formula	symmetry	method	remark	energy of mixing ΔE_mix (reference states: KI and KF, both in space group Fm-3m) [meV per atom]
FI3K4	Pm-3m	DFT-PBE	doubtful: the cell and its end members may not have kept one structure	143.7